First-principles data

Q: What does MACE-MPA-0 (machine-learned potential) give for Sc3RuCoAl3Ga (space group #174)?
A: The bulk modulus is 107 GPa.

Task: estimate the r2SCAN meta-GGA result for a slab model of the (110) surface of Zr2MoCu (about 7 Å thick, with Au for the outermost Cu).
Answer: density of states within about 0.2 eV of the Fermi level 0.960 states/eV per atom

Q: What does PET-OMAD-S (machine-learned potential) give for the (100) surface of Hf2Nb3C2N3 (space group C2/m) (18.4 Å film)?
A: The surface energy is 3.81 J/m².

Task: estimate the HSE06 hybrid DFT result for a neutral vacant sulfur site (VS) (next to 4 Hg) in CdHg2S3 (space group #119) (30-atom cell, from the pure elements) (remark: doubtful: it includes the strain energy of another functional's geometry).
Answer: formation energy 1.58 eV